- tetragonal Mg2ZnN2 (magnesium zinc nitride) (#139), external pressure of 8 GPa: LDA (VWN) calculated smallest direct gap 0.317 eV
- tetragonal Cu2CrS4 (copper chromium sulfide) (#111): HSE calculated smallest direct gap 1.282 eV
- rhombohedral Al2CO (aluminum monoxycarbide) (#166), biaxially strained by +2% in the (11-20) plane: GGA-PBEsol calculated smallest direct gap 0.336 eV
- monoclinic SrW2O6 (strontium tungsten oxide) (#12), biaxially strained by -0.5% in the (001) plane: BLYP calculated smallest direct gap 1.411 eV
- hexagonal ordered Si0.5Sn0.5 (#186), biaxially strained by -1% in the (0001) plane: HSE calculated smallest direct gap 1.095 eV, E_strained − E_unstrained 2.695 meV atom⁻¹, average in-plane stress (tensile positive) -1.620 GPa
- rhombohedral In2Ga3P2As3 (#160): GGA-PBEsol (remark: doubtful: the gap is so narrow that the bands may be crossed or inverted) calculated smallest direct gap 0.070 eV
- tetragonal Cs2TlVSe4 (cesium thallium vanadium selenide) (#121), external pressure of 2 GPa: mBEEF calculated smallest direct gap 1.838 eV
- trigonal Sn2PtS3Se3 (#156), uniaxially strained by +2.4% along [0001]: HSE06+D3(BJ) calculated smallest direct gap 1.966 eV, E_strained − E_unstrained 1.154 meV atom⁻¹, axial stress under uniaxial loading (tensile positive) 0.711 GPa
- rhombohedral ordered CaS0.5Se0.5 (#166): HSE calculated smallest direct gap 3.998 eV
- K2NaLiZn2O4 (Cm): PBE0-1/3+SOC calculated smallest direct gap 4.838 eV
- tetragonal MgCu2HfTe4 (magnesium copper hafnium telluride) (#121): HSE calculated smallest direct gap 1.865 eV
- Ag2CdSnSTe3 (Cm), -3% uniaxial strain along [010], other dimensions held: HSE calculated smallest direct gap 0.502 eV